Au2Ga2Sn (P-3m1)
functional: HSE06 hybrid DFT
enthalpy of formation: -0.12 eV/atom

YRhPdIn (F-43m)
functional: BEEF-vdW
N(E) within ~0.2 eV of EF: 0.709 states/eV per atom
mean Fermi velocity ⟨vF⟩: 4.715 10⁵ m/s

RuOF (#156)
functional: r2SCAN meta-GGA
remark: doubtful: it includes the strain energy of another functional's geometry
enthalpy of formation: -1.17 eV/atom

Ca2AuO2Br (#166), -4.5% biaxial strain in the (0001) plane
functional: SevenNet-0 (machine-learned potential)
cell volume per atom: 19.4 Å3/atom